First-principles data

With optB88-vdW//r²SCAN+rVV10, we obtain for the reaction Ru(chd)(CO)3 → RuC9H8O3(NH2)* (in which the surface's Si-N bond parts, with what it took from the surface in brackets; Ru(chd)(CO)3 = tricarbonyl(1,3-cyclohexadiene)ruthenium) at a full inhibitor layer of acetylacetone (enol) (bound by Hacac + NH2* → C5H7O2* + NH3; 3.4 per nm²), less one molecule per cell, on amorphous Si3N4 surface with 4.3 NH2 nm⁻² and 4.3 NH nm⁻² (1.16 nm² supercell) (remark: not checked against measurements; its edge-sharing tetrahedra may be unusually reactive; one patch of a glass that a learned potential made; the slab has a lower form) a ΔEr for forming the adsorbed products from the non-interacting reactants of 0.15 eV.
Calculations on the surface reaction CH2CH(ads) + O(ads) → CH2C(ads) + OH(ads) on Ru(0001) with RPBE//rev-vdW-DF2 (remark: not checked against measurements) yield a ΔEr (each adsorbed species calculated separately) of 0.18 eV.
Calculations on SiH(a) → H(a) + Si(a) on the (211) face of rhodium precovered with silicon at 20.6 atoms/nm² (surface cell area 1.07 nm²) with r²SCAN+rVV10//rev-vdW-DF2 (remark: not checked against measurements; the surface itself rearranges; the layer rearranges into a lower form than its reference; an adsorbed state may be short-lived; the layer has a lower arrangement that the search missed; the slab's lower magnetic state isn't used) yield a ΔEr (each adsorbed species calculated separately) of 0.16 eV.
With optB88-vdW//r²SCAN+rVV10, we obtain for the reaction O-H* + MoOCl4 → O-MoOCl3* + HCl at a full inhibitor layer of ethanol (bound by EtOH + OH* → C2H5O* + H2O; 5.4 per nm²) on a-Al2O3 (7.2 OH/nm²) (1.11 nm² supercell) (remark: not checked against measurements; one patch of a glass that a learned potential made; the slab has a lower form) a ΔEr for forming the adsorbed products from the non-interacting reactants of -0.82 eV.
With RPBE//rev-vdW-DF2, we obtain for CH3NCH2(a) → CH3NCH(a) + H(a) on RhAl(110)-Al/Rh (remark: not checked against measurements) a ΔEr (each adsorbed species calculated separately) of -0.33 eV.
Calculations on the reaction cyclo[CH2CH2CH2CH2CH2]* → cyclo[CH2CH2CH2CH2CH]* + H* on Cu(111) with r²SCAN+rVV10//rev-vdW-DF2 (remark: not checked against measurements) yield a ΔEr (each adsorbed species calculated separately) of 0.79 eV.
With RPBE//rev-vdW-DF2, we obtain for the reaction Mo(PhEt)* + O* → Mo(cyclo[C(CHCH3)CHCHCHCHCH])* + OH* on Mo(321) (PhEt: ethylbenzene) (remark: this method puts whole depositions too far uphill) a ΔEr (each adsorbed species calculated separately) of -0.22 eV.
With r²SCAN+rVV10, we obtain for the reaction O-H* + Ru(acac)2(CO)2 → O-Ru(acac)(CO)2* + Hacac (Ru(acac)2(CO)2 = bis(acetylacetonato)dicarbonylruthenium) at a full inhibitor layer of bis(dimethylamino)dimethylsilane (bound by SiMe2(NMe2)2 + H* → SiC4H12N* + C2H7N; 2.1 per nm²) on amorphous SiO2 with 4.1 OH per nm² (1.45 nm² cell) (remark: not checked against measurements; one patch of a glass that a learned potential made; the slab has a lower form) a ΔEr for forming the adsorbed products from the non-interacting reactants of 0.43 eV and an overall reaction energy, separated reactants to separated products of 1.64 eV.
With r²SCAN+rVV10//rev-vdW-DF2, we obtain for the surface reaction CHCHO(ads) + O(ads) → CHCO(ads) + OH(ads) on W(110) (remark: not checked against measurements) a ΔEr (each adsorbed species calculated separately) of 0.75 eV.
With RPBE//rev-vdW-DF2, we obtain for the reaction C2H4* → 2 CH2* on Si-terminated C54-TiSi2(111) (remark: not checked against measurements) a ΔEr (each adsorbed species calculated separately) of 0.37 eV.
With optB88-vdW//rev-vdW-DF2, we obtain for the reaction CH2CHC* → CHCHC* + H* on Ir(111) (remark: not checked against measurements) a ΔEr (each adsorbed species calculated separately) of 0.18 eV.
With optB88-vdW//r²SCAN+rVV10, we obtain for the reaction N-H* + HfCp(OMe)3 → N-Hf(C5H5)(OMe)2* + MeOH (HfCp(OMe)3 = (cyclopentadienyl)trimethoxohafnium) on (3 NH2 + 1 NH3) per 4 top Al atoms on AlN(0001) (1.00 nm² supercell) (remark: not checked against measurements; the polar slab has an unscreened field) a ΔEr for forming the adsorbed products from the non-interacting reactants of -0.35 eV, an overall reaction energy, separated reactants to separated products of -0.17 eV and a ΔE_des (gaseous product) of 0.18 eV.